formula, case, functional, remark, result
clean monoclinic HfO2(-111) surface, "surface Hf atom (bonded to 6 O, and to Cl of the adsorbate; 1.3 Å below the adsorbate-free surface's top heavy atom) beside reacted HCl (split into Cl (on Hf) and H (on O)), areal coverage of 0.76 per square nanometer", r²SCAN ΔSCF on r²SCAN+rVV10 geometries, "its lab check passed, but had no case like this; other products may be lower; less sure for a transition metal in a compound", "Hf 4f7/2 relative binding energy (substrate line set to zero) 0.11 eV; Hf 4f7/2 XPS shift due to initial-state effects, measured from the substrate's own peak 0.06 eV; relaxation contribution to the Hf 4f7/2 chemical shift with respect to the substrate peak 0.05 eV"
bare Ru(0001), "Hf atom (bonded to 4 Cl, and to 2 Ru of the surface) of intact adsorbed HfCl4, coverage 0.99 per nm²", r²SCAN ΔSCF on r²SCAN+rVV10 geometries, not checked against measurements; less sure for a transition metal in a compound, "E_B(Hf 4f7/2) + Φ(adsorbate-free surface) − E_B(Hf 4f7/2 of Hf bonded to 4 Cl in gas-phase HfCl4) -3.65 eV; Hf 4f7/2 binding-energy shift excluding final-state relaxation, with the pre-adsorption surface work function added (reference: Hf bonded to 4 Cl in gas-phase HfCl4) -0.73 eV; screening contribution to the Hf 4f7/2 binding energy shift with respect to Hf bound to 4 Cl in gaseous HfCl4, with the work function of the adsorbate-free surface added -2.92 eV"
α-cristobalite SiO2(101) with 4.9 single silanols per nm², "Hf atom (in C2H7HfO3Zn; bonded to 3 O, and to 2 O of the surface) of the adsorbed product of the step Hf-O-H* + ZnEt2 → Hf-O-ZnEt* + C2H6 (earlier: HfCl4 binds at O-H and loses Cl as HCl, then H2O replaces the grafted group's Cl with OH, releasing HCl (three times)), coverage 0.61 per nm²", r²SCAN ΔSCF on r²SCAN+rVV10 geometries, not checked against measurements; the product may have lower forms; less sure for a transition metal in a compound, E_B(Hf 4f7/2) − E_B(Hf 4f7/2 of Hf bonded to 4 Cl in gas-phase HfCl4) -1.67 eV; initial-state contribution to the hafnium 4f7/2 chemical shift from hafnium with 4 bonded chlorine neighbours in HfCl4 vapour -1.37 eV; final-state contribution to the Hf 4f7/2 core-level shift relative to Hf bonded to 4 Cl in gas-phase HfCl4 -0.30 eV
clean Si(100)-p(2×2) with buckled dimers, "Hf atom (bonded to 4 I, and to 2 Si of the surface) of intact adsorbed HfI4, areal coverage of 0.85 per square nanometer", HSE06 ΔSCF on r²SCAN+rVV10 geometries, "not checked against measurements; less sure, as electrons probably drifted into a level that the hole pulls down; less sure for a transition metal in a compound", E_B(Hf 4f7/2) − E_B(Hf 4f7/2 of Hf bonded to 4 I in gas-phase HfI4) -2.40 eV
amorphous Si3N4 with 4.3 NH2 and 4.3 NH per nm², "Hf atom (bonded to 4 O, and to 2 N of the surface) of intact adsorbed Hf(OMe)4, coverage 0.86 per nm²", PBEsol ΔSCF on r²SCAN+rVV10 geometries, "not checked against measurements; one small patch, and a learned potential made the glass; the surface is metastable, as it has a lower form; less sure for a transition metal in a compound", core-level Hf 4f7/2 binding-energy shift (relative to Hf bonded to 4 O in gaseous Hf(OMe)4) -1.19 eV
"Mo(110), with half a layer of O in threefold hollows (2×1)", "Hf atom (bonded to 4 I, and to 2 O of the surface) of intact adsorbed HfI4, coverage 0.89 per nm²", RPBE ΔSCF on r²SCAN+rVV10 geometries, not checked against measurements; less sure for a transition metal in a compound, E_B(Hf 4f7/2) + Φ(adsorbate-free surface) − E_B(Hf 4f7/2 of Hf bonded to 4 I in gas-phase HfI4) -2.07 eV